We ran DFT-r2SCAN on N_O near the a-SiO2/a-InGaZnO4 interface (interface 1, depth 0.8 Å into a-InGaZnO4, CN(Ga) = 1, CN(In) = 1, CN(Si) = 1) (remark: one site in one model; one charge is only metastable; the glass itself may hold the carrier; includes a wider rearrangement of the stack; not converged with the cell's size; an unsure charge correction; the same calculation in HSE06 missed its lab check) and found that its trap energy ET − EV for the +5/+4 transition, with respect to the a-InGaZnO4 valence band is 2.01 eV.